Simulation summary

[DFT-r2SCAN] ScAlTe3 (P2_1/m) (remark: without LO-TO splitting): highest Γ-point phonon frequency = 387 cm-1
[rVV10] PbZnSSe (P6_3mc), under 3 GPa pressure (remark: without LO-TO splitting): highest Γ-point phonon frequency = 254 cm-1
[PET-OMat-S+D3(BJ) (machine-learned potential)] Cs2Li4Br5Cl (I-42m), under 0.5 GPa pressure (remark: without LO-TO splitting): highest Γ-point phonon frequency = 404 cm-1
[DFT-PBEsol] Sc2GaAlN4 (P4/mmm), at 1.5 GPa (remark: without LO-TO splitting): highest Γ-point phonon frequency = 729 cm-1
[PET-MAD-S 1.6 (machine-learned potential)] GaIn4P2As3 (Imm2) (remark: without LO-TO splitting): highest Γ-point phonon frequency = 329 cm-1
[DFT-HSE06] Sn2PbSi5 (P-42m) (remark: without LO-TO splitting): highest Γ-point phonon frequency = 436 cm-1
[PET-OMat-S+D3(BJ) (machine-learned potential)] Cu2ZrCl6 (R-3) (remark: without LO-TO splitting): highest Γ-point phonon frequency = 317 cm-1
[DFT-HSE06] ZrAuAl (P6_3/mmc), -1.5% uniaxial strain parallel to [11-20] (remark: without LO-TO splitting): highest Γ-point phonon frequency = 347 cm-1
[DFT-r2SCAN] Sr2InO3Cl (P4/nmm), on the lattice of Ba2InO3Cl (remark: without LO-TO splitting): highest Γ-point phonon frequency = 620 cm-1
[DFT-r2SCAN] wurtzite magnesium selenide (P6_3mc) (remark: without LO-TO splitting): highest Γ-point phonon frequency = 300 cm-1
[DFT-r2SCAN] BaW2Se6 (C2/m) (remark: without LO-TO splitting): highest Γ-point phonon frequency = 284 cm-1
[DFT-PBEsol] monoclinic Cu2SiS3, +2.4% uniaxial strain parallel to [001] (remark: without LO-TO splitting): highest Γ-point phonon frequency = 538 cm-1